Computed values

DFT (r2SCAN) gives SnAu5Sr6 in Immm a width of hyperbolic range of 0.00 eV and a mean interband ε2 from 800 to 2500 nm of 30.

DFT (r2SCAN) predicts that TiHf2Mg in P4/mmm has a width of hyperbolic range of 0.00 eV and a mean interband ε2 from 800 to 2500 nm of 37.